Simulation summary

gaseous SnCl3(NEt2)⁻, doublet, anion of: trichloro(diethylamido)tin by ωB97X-D3(BJ) -> minimum center–ligand bond length r(Sn–Cl) 2.396 Å, longest Sn–Cl distance from the central atom to a ligand 2.524 Å, d(Sn–N) 2.061 Å, min ∠Cl-Sn-Cl 99 degrees, widest Cl–Sn–Cl angle 153 degrees, Cl-Sn-N bond angle (min.) 97 degrees
gaseous SnCl3(NH2), name: amidotrichlorotin by ωB97X-D3(BJ) -> minimum center–ligand bond length r(Sn–Cl) 2.284 Å, longest Sn–Cl distance from the central atom to a ligand 2.297 Å, d(Sn–N) 1.986 Å, min ∠Cl-Sn-Cl 107 degrees, widest Cl–Sn–Cl angle 110 degrees, Cl-Sn-N bond angle (min.) 108 degrees
gaseous SnCl3(NC4H8), name: trichloro(pyrrolidino)tin by ωB97X-D3(BJ) -> minimum center–ligand bond length r(Sn–Cl) 2.287 Å, longest Sn–Cl distance from the central atom to a ligand 2.302 Å, d(Sn–N) 1.976 Å, min ∠Cl-Sn-Cl 107 degrees, widest Cl–Sn–Cl angle 110 degrees, Cl-Sn-N bond angle (min.) 110 degrees